Computed values

DFT-PBEsol predicts that Ge<sub>3</sub>SeTe<sub>2</sub> (P3m1) has a G<sub>VRH</sub> of 32.77 GPa, a Hill-averaged Young's modulus of 79.30 GPa, an elastic stiffness constant C<sub>11</sub> of 110.7 GPa, an elastic stiffness constant C<sub>12</sub> of 21.54 GPa and an elastic stiffness constant C<sub>13</sub> of 27.35 GPa.